Simulation summary

rhombohedral Ba₂NiZn (R3m, #160)
functional: r2SCAN+rVV10
remark: metallic, and in good metals electrons carry most of the heat
bulk over shear modulus: 2.81
longitudinal sound speed: 2.33 km/s
transverse sound speed: 1.14 km/s
mean sound speed: 1.28 km/s
Debye temperature: 117 K
minimum lattice thermal conductivity: 0.24 W/(m K)

Cs2NiO2 (I4/mmm)
functional: r2SCAN+U+rVV10
bulk over shear modulus: 2.76
longitudinal sound speed: 3.05 km/s
transverse sound speed: 1.51 km/s
mean sound speed: 1.69 km/s
Debye temperature: 171 K
minimum lattice thermal conductivity: 0.39 W/(m K)

triclinic Na₄Sn₄(C₂O₄)₃F₆ (P-1, #2)
functional: DFT (r2SCAN)
bulk over shear modulus: 1.76
longitudinal sound speed: 3.30 km/s
transverse sound speed: 1.88 km/s
mean sound speed: 2.09 km/s
Debye temperature: 259 K
minimum lattice thermal conductivity: 0.68 W/(m K)

double perovskite Ca₂AlTaO₆
functional: DFT (r2SCAN)
bulk over shear modulus: 1.70
longitudinal sound speed: 7.71 km/s
transverse sound speed: 4.42 km/s
mean sound speed: 4.91 km/s
Debye temperature: 656 K
minimum lattice thermal conductivity: 1.9 W/(m K)